First-principles data

When tetragonal Ni2SrAs2 (I4/mmm) is calculated with r2SCAN, the density is 6.46 g/cm³, the energy above competing phases is -10 meV/atom, the cohesive energy is 4.10 eV/atom and the states at Fermi level is 0.63 per eV per atom.
When cubic Ru16VTi7Ge8 (Fm-3m) is calculated with r2SCAN, the density is 9.77 g/cm³, the energy above competing phases is 0 meV/atom, the cohesive energy is 6.01 eV/atom and the states at Fermi level is 0.03 per eV per atom.
When cubic Mg4Sr (Fm-3m) (spin-restricted) is calculated with r2SCAN, the density is 2.17 g/cm³, the cohesive energy is 1.78 eV/atom and the states at Fermi level is 0.502 per eV per atom.
When rhombohedral RhFe3Si4 (R3) is calculated with r2SCAN, the density is 6.91 g/cm³, the energy above competing phases is 30 meV/atom, the cohesive energy is 5.15 eV/atom and the states at Fermi level is 0.46 per eV per atom.
When NaCa6Mn7Te14 (P-3) is calculated with r2SCAN, the density is 5.09 g/cm³, the energy above competing phases is 96 meV/atom, the cohesive energy is 3.52 eV/atom and the states at Fermi level is 0.20 per eV per atom.
We ran r2SCAN on hexagonal PdHfGe (P63mc) and found that its density is 11.35 g/cm³, its energy above competing phases is 83 meV/atom, its cohesive energy is 5.56 eV/atom and its states at Fermi level is 0.24 per eV per atom.
When BaB8 (Im-3m) is calculated with r2SCAN, the density is 3.67 g/cm³, the cohesive energy is 6.03 eV/atom and the states at Fermi level is 0.12 per eV per atom.
We ran r2SCAN on trigonal Ga2Hf2N (P3) and found that its density is 11.25 g/cm³, its energy above competing phases is 113 meV/atom, its cohesive energy is 5.59 eV/atom and its states at Fermi level is 0.39 per eV per atom.
We ran r2SCAN on tetragonal AuYF6 (P42/m) and found that its density is 4.05 g/cm³, its energy above competing phases is 57 meV/atom and its cohesive energy is 4.38 eV/atom.
When tetragonal Pd4Ni2Co10N3 (I4/mmm) is calculated with r2SCAN, the density is 9.28 g/cm³, the energy above competing phases is 41 meV/atom, the cohesive energy is 4.58 eV/atom and the states at Fermi level is 0.58 per eV per atom.
We ran r²SCAN+rVV10 on Fe4S3 (Pna21) and found that its density is 4.37 g/cm³, its energy above competing phases is 99 meV/atom and its cohesive energy is 4.49 eV/atom.
When orthorhombic Sn17Ta12Hf7 (Fmmm) (spin-restricted) is calculated with r2SCAN, the density is 11.97 g/cm³, the cohesive energy is 5.61 eV/atom and the states at Fermi level is 0.347 per eV per atom.
When tetragonal Mo4C (P4/nmm) is calculated with r2SCAN, the density is 9.71 g/cm³, the energy above competing phases is 91 meV/atom, the cohesive energy is 6.02 eV/atom and the states at Fermi level is 0.43 per eV per atom.
We ran r2SCAN on MnRu2Se5 (P21) and found that its density is 6.99 g/cm³, its energy above competing phases is 43 meV/atom and its cohesive energy is 4.14 eV/atom.
When monoclinic TaYF8 (Pc) is calculated with r²SCAN+rVV10, the density is 5.75 g/cm³, the energy above competing phases is 15 meV/atom and the cohesive energy is 5.87 eV/atom.
We ran r2SCAN on orthorhombic In2TiGe (Cmcm) and found that its density is 6.67 g/cm³, its energy above competing phases is 220 meV/atom, its cohesive energy is 3.45 eV/atom and its states at Fermi level is 0.59 per eV per atom.